{"formula": "Na2AgPO4", "sg": "I-42m", "xc": "SevenNet-0 (machine-learned potential)", "formation energy [eV/atom]": -1.8}
{"formula": "Zr4ZnInC2", "sg": "P-6m2", "case": "Cd substituting for Zn, 1 in 4", "xc": "HSE06", "ΔE_sub [eV]": -0.1}